Computed values

## Ba2Pb2SbSe2Br in I4/mmm, no. 139
LDA results
remark: doubtful: it includes the strain energy of another functional's geometry
mixing enthalpy with respect to I4/mmm Ba4SbSe2Br and I4/mmm Pb4SbSe2Br: 26.91 meV/atom